First-principles data

At the DFT (r2SCAN) level, Mg2VIn3S8 (R-3m) (remark: doubtful: the run may have ended in a false, metastable or unconverged electronic or spin state) shows a DOS within ~0.4 eV of EF of 0.224 states/eV per atom, a degree of spin polarisation around EF of 99.53 % and a highest spin moment of any atom of 1.903 Bohr magnetons.
At the mBEEF level, Ru_Co⁰ (site 2 of 2) in MoRu₄Co₃ (Cmm2, orthorhombic) (32 atoms/cell) shows a DOS within ~0.4 eV of EF of 0.905 states/eV per atom, a degree of spin polarisation around EF of -6.20 %, a total spin magnetic moment of the cell of 12.36 Bohr magnetons and a highest spin moment of any atom of 1.448 Bohr magnetons.
At the DFT-PBEsol level, SrZnSi (P-6m2) shows a DOS within ~0.4 eV of EF of 0.372 states/eV per atom, a modulus of rigidity (Hill average) of 40.14 GPa, a modulus of elasticity (Hill average) of 97.03 GPa, a C11 of 132.2 GPa, a C12 of 37.14 GPa and a C13 of 20.40 GPa.
At the DFT-PBEsol level, Ti_Si⁰ (3-fold site) in ScCoTiSi₂ (C2/m, monoclinic) (30 atoms/cell) shows a DOS within ~0.4 eV of EF of 0.709 states/eV per atom.